r²SCAN run on Y8GeSe3S3 (space group R-3m) finished: a-axis lattice constant = 7.961 angstrom, lattice constant c = 19.76 angstrom
GGA-PBEsol run on UCo2Ge2 (space group Cmmm), Si substituting for Ge (site 1 of 2), 1 in 12 finished: a-axis lattice constant = 5.628 angstrom, unit-cell edge length b = 5.627 angstrom, lattice constant c = 9.498 angstrom, ⟨d_NN⟩ (dopant site, 5-fold coordination) = 2.260 angstrom, volume change per atom = -0.644 %
r²SCAN run on ScAgSnS4 (space group Imma) finished: a-axis lattice constant = 7.576 angstrom, unit-cell edge length b = 7.636 angstrom, lattice constant c = 10.78 angstrom
r²SCAN run on YSc2O4 (space group Cmcm) finished: a-axis lattice constant = 3.118 angstrom, unit-cell edge length b = 10.33 angstrom, lattice constant c = 10.30 angstrom
HSE06 run on BaCdP2O7 (space group P-1) finished: a-axis lattice constant = 5.686 angstrom, unit-cell edge length b = 7.097 angstrom, lattice constant c = 7.686 angstrom
r²SCAN run on pyrite-type SiN2, Ru-on-Si substitution (Ru_Si), 1 in 16 finished: a-axis lattice constant = 4.470 angstrom, ⟨d_NN⟩ (dopant site, 6-fold coordination) = 2.005 angstrom, volume change per atom = 2.064 %
r²SCAN run on HfNiP (space group P-6m2), Fe-on-Ni substitution (Fe_Ni), 1 in 12 finished: a-axis lattice constant = 3.730 angstrom, lattice constant c = 3.573 angstrom, ⟨d_NN⟩ (dopant site, 3-fold coordination) = 2.176 angstrom, volume change per atom = 0.087 %
HSE06 run on GeSiN2O (space group Cc) finished: a-axis lattice constant = 9.130 angstrom, unit-cell edge length b = 5.632 angstrom, lattice constant c = 4.984 angstrom, ρ = 3.752 g/cm3, mean nearest-neighbour (NN) spacing = 1.688 angstrom, lattice parameter β (conventional cell) = 90.65 degrees
r²SCAN run on In5Ga3P5Sb3 (space group P1) finished: a-axis lattice constant = 4.217 angstrom, unit-cell edge length b = 7.312 angstrom, lattice constant c = 14.52 angstrom
r²SCAN run on CsRbCd2Sb2 (space group P4mm), In-on-Cd substitution (In_Cd), 1 in 8 finished: a-axis lattice constant = 5.024 angstrom, lattice constant c = 8.713 angstrom, ⟨d_NN⟩ (dopant site, 4-fold coordination) = 2.986 angstrom, volume change per atom = 1.288 %
r²SCAN run on Mg12B23C (space group R32), far pair finished: a-axis lattice constant = 10.58 angstrom, lattice constant c = 21.05 angstrom, shortest C–C distance = 3.472 angstrom
r²SCAN run on MgLa3Al2 (space group P4/mmm), Ga-on-Al substitution (Ga_Al), 1 in 8 finished: a-axis lattice constant = 3.808 angstrom, lattice constant c = 11.97 angstrom, ⟨d_NN⟩ (dopant site, 8-fold coordination) = 3.277 angstrom, volume change per atom = -0.268 %
GGA-PBEsol run on GeHfO3 (space group R3m), Zr-on-Hf substitution (Zr_Hf), 1 in 9 finished: a-axis lattice constant = 5.769 angstrom, lattice constant c = 7.275 angstrom, ⟨d_NN⟩ (dopant site, 6-fold coordination) = 2.110 angstrom, volume change per atom = 0.199 %
r2SCAN+D3(BJ) run on 2H-NbSe2 (space group P63/mmc), Zr substituting for Nb, 1 in 8 finished: a-axis lattice constant = 3.489 angstrom, lattice constant c = 12.91 angstrom, ⟨d_NN⟩ (dopant site, 6-fold coordination) = 2.667 angstrom, volume change per atom = 1.704 %
r²SCAN run on HfSb (space group P213) finished: a-axis lattice constant = 5.611 angstrom, ρ = 11.29 g/cm3, mean nearest-neighbour (NN) spacing = 2.924 angstrom, average distance d_avg from Hf to the 13 nearest atoms = 3.211 angstrom; vs observed: a = 5.59 Å (FeSi type (B20))
r2SCAN+D3(BJ) run on TiPt4Se5Te5 (space group P3m1) finished: a-axis lattice constant = 3.858 angstrom, lattice constant c = 27.38 angstrom